Rh3AsTe3 (Cm), no spin | DFT-r2SCAN | density 8.73 g/cm³ | cohesive energy 4.13 eV/atom | states at Fermi level 0.371 per eV per atom
phosphorus in silicon (001) under iodine at Δμ = −0.38 eV | LDA | surface energy 0.553 J/m² | clearing potential -1.19 eV | mean surface stress -0.0825 N/m | distance to a phase boundary 0.78 eV
Pr2ThCo4I (P-6m2) | DFT-r2SCAN (remark: 4f moments left out) | net magnetic moment 0.00 μB/atom
B3 BeSe | diffusion Monte Carlo on cohesion (with LDA's fixed nodes) | cohesive energy by diffusion Monte Carlo 3.95 eV per atom; vs measured: cohesive energy 725 kJ/mol, or 3.76 eV per atom (heats of formation)